First-principles data

When an interstitial iron atom in quartz (SiO2) in P3221 (charge +2, spin 2, about C1 symmetry, nucleus: Fe with 5 O at 2.00 to 2.31 Å, part of the defect and with the most spin) is calculated with r2SCAN on HSE06 geometries, the ∫(ρ↑ − ρ↓) dV over the atom's Voronoi cell is 3.689 electrons.

We ran r2SCAN on HSE06 geometries on In on Si's site next to interstitial Fe in diamond cubic Si in Fd-3m (charge 0, spin 3/2, about C2v symmetry, nucleus: Si with 3 Si at 2.33 to 2.34 Å, 1 Fe at 2.45 Å and 1 In at 2.62 Å, 2.45 Å from the atom with the most spin, mean of 2 alike) and found that its ∫(ρ↑ − ρ↓) dV over the atom's Voronoi cell is 0.094 electrons.

When a substitutional phosphorus impurity at the silicon site neighboring a missing carbon atom in 4H-SiC (4H polytype, charge 0, spin 1/2, on the quasi-cubic site of C and the quasi-cubic site of Si, about Cs symmetry, nucleus: C with 4 Si at 1.88 to 1.91 Å, 4.76 Å from the atom with the most spin, mean of 2 alike) is calculated with r2SCAN on HSE06 geometries, the ∫(ρ↑ − ρ↓) dV over the atom's Voronoi cell is 0.046 electrons.

We ran DD-PBE0 on HSE06 geometries on a vacancy of La in hexagonal La2O3 in P-3m1 (charge 0, spin 1/2, about C1 symmetry, nucleus: La with 7 O at 2.27 to 2.93 Å, 4.74 Å from the atom with the most spin) (remark: a lower, rearranged state exists; the state is in doubt) and found that its ∫(ρ↑ − ρ↓) dV over the atom's Voronoi cell is 0.001 electrons.